Computed values

Calculations on one impact of a neutral 50 eV Ar atom on chlorinated monoclinic HfO2(-111), with 2.3 terminal Cl and 6.9 bridging Cl per nm² (incident along the normal, on a line that passes 0.48 Å from Cl 1.1 Å above the top and 1.72 Å from Hf 0.6 Å below the top, slab at 0 K, at the moment of the greatest force on the projectile) with PBEsol on r2SCAN geometries (remark: not checked against measurements; one trajectory, not a mean) yield a system potential energy measured from that of the unperturbed target and the free projectile of 20.98 eV.
With HSE06 (relaxed in HSE06) + transition-state theory with r2SCAN prefactors, we obtain for amorphous gallium zinc oxide (Ga:Zn = 1:2 in atomic ratio) with interstitial hydrogen (model 1 (156 atoms/cell)) (remark: a learned potential made the glass; the activation energy is too high, to judge by measurements) a log10 of the pre-exponential factor of the diffusion coefficient in cm²/s, q = +1, from 100 to 400 °C of -1.7.
Calculations on the etch step (*O)3SiCl + H2O(g) → (*O)2SiCl(OH) + *OH (H2O breaking the Si-O back bond) on single-silanol-terminated (101) surface of α-cristobalite SiO2 with a hydroxyl density of 4.9 nm⁻² (1.63 nm² slab model) with transition-state theory on HSE06-D3(BJ)//r2SCAN+rVV10 with a CCSD(T) cluster correction (remark: r2SCAN+rVV10 missed its lab check on barriers; a higher saddle may lie on the way) yield a base-10 logarithm of the first-order rate constant in s⁻¹ for reaction of the adsorbed reactant at 25 °C of -20.6, a base-10 logarithm of the first-order rate constant in s⁻¹ for reaction of the adsorbed reactant at 250 °C of -6.4 and a base-10 logarithm of the first-order rate constant in s⁻¹ for reaction of the adsorbed reactant at 600 °C of 1.2.
With PBEsol, we obtain for the band of the O-H stretch of hydrogen-bonded OH bonded to Ga and In (one mode per cell) at the reacting site after the step O-ZrCl3* + H2O → O-ZrCl2(OH)* + HCl (earlier: ZrCl4 binds at O-H and loses Cl as HCl) on amorphous InGaZnO4 with 6.9 OH per nm² (1.2 nm² cell) (remark: one small patch, and a learned potential made the glass; other bonds also changed, which the equation doesn't show; the product may have lower forms) an average length of the bonds undergoing the stretching vibration of 1.007 angstrom.
With HSE06 on r2SCAN geometries, we obtain for an O atom (neighbours Ga at 1.81 Å (which has 4 O), Ga at 1.87 Å (4 O), Zn at 2.05 Å (5 O); 3.09 Å from the defect) at an O vacancy holding one H (charge +1; as H on metal; the missing O was bonded to 3 Ga; nearest metals Ga at 1.7 Å, Ga at 2.1 Å, Ga at 3.0 Å, Ga at 3.0 Å and Zn at 3.1 Å) in a-GaZnO (Ga:Zn = 2:1) (remark: such values missed their lab check; a learned potential made the glass) a C_Q (e²qQ/h) of ¹⁷O of 5.30 MHz and an EFG asymmetry parameter η of 0.58.
Calculations on the reaction Ru(chd)(CO)3* → Ru(CO)3* + chd* on Al-terminated RuAl(100) precovered with 14.9 Al per nm² (1.61 nm² cell, chd: 1,3-cyclohexadiene) with r2SCAN+rVV10//rev-vdW-DF2 (remark: the same calculation in rev-vdW-DF2 missed its lab check on clean surfaces' barriers; the layer is metastable; DFT didn't follow the whole path) yield an ETS relative to the gas-phase reactant of -1.00 eV.
With transition-state theory with Eckart tunneling on r2SCAN-D4//ωB97X-D3(BJ), we obtain for the gas-phase protolysis Ir(CH2CHCHCH2)Cp + N2H4 → Ir(CH2CHCHCH2)(NH2NH) + CpH (remark: the same calculation in ωB97M-V missed its lab check on rates) a base-10 logarithm of the limiting high-pressure rate constant k∞ in cm³ molecule⁻¹ s⁻¹ at 100 °C of -30.2, a base-10 logarithm of the limiting high-pressure rate constant k∞ in cm³ molecule⁻¹ s⁻¹ at 200 °C of -27.0, a base-10 logarithm of the limiting high-pressure rate constant k∞ in cm³ molecule⁻¹ s⁻¹ at 300 °C of -24.8 and a base-10 logarithm of the limiting high-pressure rate constant k∞ in cm³ molecule⁻¹ s⁻¹ at 400 °C of -23.3.
With r2SCAN with a full core hole, we obtain for the mean spectrum of 8 random O atoms in amorphous multicomponent oxide with In, Ga and Zn cations in a mole ratio of 2:1:3 (melt-quench model no. 5, without defects, 1 eV smearing, energy calibration from the experimental ZnO peak position) (remark: not checked against measurements; a learned potential made the glass) a maximum cross section σ_max of the sole O K-edge absorption peak of 1.00 Mb.
Calculations on an As DB (AsGaIn back-bonded) near Al2O3/In0.5Ga0.5As(001) with As termination (1.3 Å into the In0.5Ga0.5As from interface 1, the upper As-terminated (001) face of In0.5Ga0.5As against Al2O3, total charge 0, reaction: among the atoms of As-H + HCl, a step that breaks As-H and As-H and forms H-H) with r2SCAN (remark: one path at one site in one model; not checked against measurements) yield an energy of reaction (final minus initial state) of 0.78 eV.
Calculations on surface-bound CH3CCHCCH2 on aluminum-terminated NiAl(100) with rev-vdW-DF2 yield a sum of net atomic Bader charges over the adsorbate of -2.88 e, an adsorption-induced work function shift Δφ for a surface area of 1.0 nm² per adsorbate of -0.19 eV and a maximum harmonic vibrational wavenumber of the adsorbate of 2951 cm⁻¹.
Calculations on the dissociation step *RhCl(CO)2 → *RhCl(CO) + *CO on Si/Rh(211) with 3.7 Si atoms per nm² already on the surface (lateral cell area: 1.07 nm²) with rev-vdW-DF2 (remark: this method missed its lab check on clean surfaces' barriers; a bond is so stretched that an adsorbate may be little more than its pieces; a ligand is bound by another atom than usual; an adsorbed state may be short-lived; it may split as it lands) yield an ETS − EIS, with the adsorbed reactant as initial state of 0.03 eV.
With r2SCAN ΔSCF on r2SCAN+rVV10 geometries, we obtain for a Cl atom (bonded to Si of the surface) of reacted SiHCl3 (split into Cl2HSi (on N and Si) and Cl (on Si)) on beta-Si3N4 (0001) (clean surface) (coverage = 0.67/nm2) (remark: its lab check passed, but had no case like this; the surface is metastable, as it has a lower form; other products may be lower) a Cl 2p3/2 core-level binding energy (CLBE, from the surface's pre-adsorption vacuum level, aligned to one measured peak) of 205.05 eV.
Calculations on a gain peak (mostly the wag of CH2 bonded to C and S) in the infrared difference spectrum (after less before, reacting groups only, field normal to the surface, 20 cm-1 line width) of the step EtSH → SEt* + H* (EtSH dissociates at a bond to H) on adsorbate-free W(110) (A_cell = 1.1 nm²) with r2SCAN+rVV10 (remark: not checked against measurements; the product may have lower forms) yield an IR band strength gained per cell, quoted for a single line with the same peak height of 10 km/mol.
With r2SCAN, we obtain for a complex of magnesium on the silicon site and vanadium on the silicon site in 4H-carborundum (global-minimum configuration found for each charge state) (remark: its two charges lie on unlike sites or axes; not checked against measurements) a (0/-1) level relative to the valence band maximum of 0.54 eV, a dε(0/-1)/dP, referenced to the VBM of 1 meV/GPa and a rate of change with pressure of EC − ET for the (0/-1) level of 1 meV/GPa.
With r2SCAN, we obtain for a single interstitial Re atom in a-Ti42Si8N50 (inserted into the largest voids, then relaxed, average over sites) (remark: a learned potential made the glass) a Bader charge of Re at the saddle point of the lowest-barrier hop of 0.27 e, an atoms-in-molecules (AIM) volume of Re at the saddle of the easiest diffusion jump of 18.7 Å^3, a magnetic moment of Re at the saddle point of the lowest-barrier hop of 0 μB and a distance from Re to its nearest atom at the easiest hop's saddle of 2.00 angstrom.
With RPBE-D3(0) on r2SCAN+rVV10 geometries, we obtain for single Br atom on free-standing 1H-WS2 (monolayer), two S vacancies, one per face, at the shortest possible distance (remark: r2SCAN+rVV10 missed the one such barrier measured; bonds of the sheet break open; new bonds form within the sheet; an electronic state is unsure; partly strain, at r2SCAN+rVV10's lattice constant) a transition-state energy ETS for penetration (isolated-atom reference) of 2.61 eV, an energy relative to ½ Br2 at the transition state for passing through of 3.73 eV and a transition-state energy for passing through, relative to an adatom on the pristine sheet of 3.33 eV.
Calculations on an O-vacancy defect near the Hf0.5Zr0.5O2(100) (orthorhombic)/Al2O3 (amorphous) interface (4.6 Å into the orthorhombic Hf0.5Zr0.5O2 layer from interface 2, coordinated by 1 Hf plus 2 Zr) with HSE06 (remark: one site in one model; this method missed its lab check) yield an isotropic 91Zr hyperfine splitting constant of the atom bearing the most spin density, in the +1 charge state of -137.8 MHz.
Calculations on a C atom (in C2H8AlN2; bonded to 2 H, C and Al) of the adsorbed product of the step N-AlEt2* + N2H4 → N-AlEt(NHNH2)* + C2H6 (earlier: AlEt3 monomer binds at N-H and loses Et as C2H6) on (10-10) surface of AlN with one NH2 group bound to each outermost aluminum atom and one hydrogen atom to each outermost nitrogen atom (coverage = 1.08/nm2) with PBEsol ΔSCF on r2SCAN+rVV10 geometries (remark: its lab check passed, but had no case like this; the product may have lower forms) yield a C 1s core-level binding energy (CLBE, from the surface's pre-adsorption vacuum level, aligned to one measured peak) of 287.89 eV.
Calculations on gaseous Cu(thd)2⁺ (triplet, cation of: bis(2,2,6,6-tetramethyl-3,5-heptanedionato)copper) with B2GP-PLYP-D3(BJ)//ωB97X-D3(BJ) (remark: the singlet is spin-contaminated, so the true gap is probably about twice this; a ground state's spin is unsure) yield an electronic energy of the singlet state with respect to the triplet state of 0.02 eV.
Calculations on the C_O–C_O complex in monoclinic zirconium(IV) oxide (charge +1, spin 1/2, on the O site with 3 Zr at a mean 2.09 Å and the O site with 3 Zr at a mean 2.09 Å, about C1 symmetry, nucleus: Zr with 6 O at 2.04 to 2.29 Å and 1 C at 2.36 Å, 3.27 Å from the atom with the most spin) with r2SCAN on HSE06 geometries (remark: not checked against measurements) yield an e²qQ/h (⁹¹Zr) of -26.6 MHz.
With r2SCAN, we obtain for RhAl (rhodium aluminide) [Pm-3m] (sheared along [1-11] on (110), cell otherwise free to relax) a change in volume when sheared to 21% strain of 1.9 %, a change in volume when sheared to 24.5% strain of 2.3 %, a change in volume when sheared to 28% strain of 2.8 % and a change in volume when sheared to 31.5% strain of 3.4 %.
With LAK on r2SCAN geometries, we obtain for an In atom (bonded to 6 O; 2.99 Å from the defect) at interstitial H (charge +1; as a hydroxyl; nearest metals In at 2.7 Å, Zn at 2.7 Å, Zn at 2.8 Å, In at 2.8 Å and In at 2.9 Å) in amorphous multicomponent oxide with In, Ga and Zn cations in a mole ratio of 4:1:1 (remark: such values missed their lab check, which had only other elements; a learned potential made the glass) a ¹¹⁵In quadrupolar coupling constant C_Q of -239 MHz.
With ωB97M-V with measured sublimation enthalpies and rev-vdW-DF2's formation energy of the solid, we obtain for the reaction Ni(CO)4(gas) + 2 SiH3N(CH3)2(gas) ⟶ NiSi2(solid) + 2 HN(CH3)2(gas) + 4 CO(gas) + 2 H2(gas) (remark: this method missed its lab check) an enthalpy of reaction at 298 K of 0.09 eV.
Calculations on the ligand transfer F* + HCOOH → HCOO* + HF, which hands HCOO to a top Li atom (originally bonded to 5 F) on LiF(100) slab (A = 1.18 nm² per surface cell) with ωB97M-V//r2SCAN+rVV10 (remark: r2SCAN+rVV10 missed its lab check on barriers; a lower path may exist; no saddle was found; the ligand ends on another atom) yield an activation barrier relative to the adsorbed state of 1.16 eV.